First-principles data

Task: estimate the MS2 result for Tl4C3 (R-3m).
Answer: electronic density of states near the Fermi level (within about 0.2 eV) 0.170 states/eV per atom

Q: What does DFT (PBEsol) give for GePbCSn (R3m)?
A: The electronic density of states near the Fermi level (within about 0.2 eV) is 0.200 states/eV per atom and the mean carrier speed at the Fermi energy is 4.953 10⁵ m/s.

Q: What does DFT (PBEsol) give for Hf2Zr2CN3 (R3m) (+2% uniaxial deformation along [0001])?
A: The electronic density of states near the Fermi level (within about 0.2 eV) is 0.276 states/eV per atom, the strain-induced change in total energy is 5.209 meV per atom and the stress along the uniaxial loading direction (positive for tension) is 7.316 GPa.

Q: What does DFT (PBEsol) give for Li3In (I4/mmm)?
A: The electronic density of states near the Fermi level (within about 0.2 eV) is 0.383 states/eV per atom, the mean carrier speed at the Fermi energy is 6.945 10⁵ m/s, the elastic stiffness c11 is 26.43 GPa, the elastic stiffness c12 is 27.53 GPa, the elastic stiffness c13 is 24.77 GPa and the elastic stiffness c33 is 29.95 GPa.

Task: estimate the DFT (PBEsol) result for TaSi3C4 (Pm).
Answer: electronic density of states near the Fermi level (within about 0.2 eV) 0.224 states/eV per atom

Task: estimate the DFT (PBE) result for FeB-type titanium monosilicide.
Answer: electronic density of states near the Fermi level (within about 0.2 eV) 0.866 states/eV per atom

Q: What does WC give for HfTiGe2Si2 (C2)?
A: The electronic density of states near the Fermi level (within about 0.2 eV) is 0.352 states/eV per atom.

Task: estimate the DFT (PBE) result for Cd2CuGeO4 (Cm) (cell parameters taken from Mg2CuGeO4) (remark: doubtful: a control may not isolate what it is meant to, or may not be quite as described).
Answer: electronic density of states near the Fermi level (within about 0.2 eV) 0.095 states/eV per atom